Simulation summary

Compound & Space group & Case & Method & Remark & Formation energy per atom [eV/atom] & measured \\
\hline
Pt3Si & Pnma & - & PET-OMat-S (machine-learned potential) & - & -0.50 & Pt3Si (phase not stated): formation enthalpy = -210.9 kJ/mol \\
Pt3SnS4Se4 & P-3m1 & - & rSCAN & doubtful: it includes the strain energy of another functional's geometry & -0.41 & - \\
AlMn2O6 & P-31m & - & PBEsol & - & -1.98 & - \\
Al3AuY3Si2 & P-62m & - & r²SCAN & - & -0.76 & - \\
Ca2Cs4Cl4IBr3 & Amm2 & - & PBEsol & - & -2.15 & - \\
In8Ir3Cu & Pm-3m & - & r²SCAN & - & -0.23 & - \\
MoCu2Cl6 & R3 & free-standing 2D crystal, 1-layer-thick film & rVV10 & - & -0.79 & - \\
Ag3Cu3La2Sr & P-62m & - & rMS-RPBEl & doubtful: it includes the strain energy of another functional's geometry & -0.18 & - \\
RbK3Na2Li2Te4 & Fmm2 & - & SCAN & doubtful: it includes the strain energy of another functional's geometry & -1.18 & - \\
IrNiGe2 & Pmc21 & - & r²SCAN & - & -0.31 & - \\
YGa6 & P4/nbm & - & HSE06 & doubtful: it includes the strain energy of another functional's geometry & -0.37 & - \\
ZrV4Ru5 & P4/mmm & - & r²SCAN & - & -0.36 & - \\
Ag2ThRb2Se4 & C2/m & - & HSE06 & doubtful: it includes the strain energy of another functional's geometry & -1.28 & - \\
GaInBa2O5 & Ima2 & - & WC & doubtful: it includes the strain energy of another functional's geometry & -2.23 & - \\
Ni2AsSe2 & P63/mmc & free-standing 2D crystal, 1-layer-thick film & SCAN+rVV10 & doubtful: it includes the strain energy of another functional's geometry & -0.29 & - \\
Cd2SSe & I-42d & - & PET-OMat-S+D3(BJ) (machine-learned potential) & - & -0.62 & - \\
In5AsSb4 & Cm & - & PBEsol & - & -0.09 & - \\
CuYBaSe3 & P21/m & - & r2SCAN+SOC & doubtful: it includes the strain energy of another functional's geometry & -1.82 & - \\
PbAu2PtLa4 & Cm & - & HSE06 & doubtful: it includes the strain energy of another functional's geometry & -0.89 & - \\
GaAl5Ag12 & P-62m & - & PBEsol & - & -0.11 & - \\
Sn2FeY6 & P-62m & - & r²SCAN & doubtful: it includes the strain energy of another functional's geometry & -0.48 & - \\
six-layer hexagonal barium ruthenium trioxide & - & - & HSE06 & doubtful: it includes the strain energy of another functional's geometry & -1.75 & - \\
Ba2Au2Sn & Immm & - & PBEsol & - & -0.73 & - \\
Ga3InTe2Se2 & Cm & free-standing 2D crystal, 1-layer-thick film & rev-vdW-DF2 & - & -0.32 & - \\